{"compound": "monoclinic Ba2Cu4Zn5", "space_group": "C2/m", "system": "(100) surface, 5.1 Å slab", "method": "HSE06", "remark": "doubtful: it includes the strain energy of another functional's geometry", "E_surf [J/m^2]": 0.6}
{"compound": "rhombohedral AsBeCs4P", "space_group": "R3m", "method": "HSE06", "mass per unit volume [g/cm^3]": 3.625, "mean NN distance [Å]": 2.948, "lattice parameter a [Å]": 6.167, "cell length c [Å]": 26.97, "⟨dNN⟩ for P [Å]": 1.983, "⟨dNN⟩ for As [Å]": 2.088}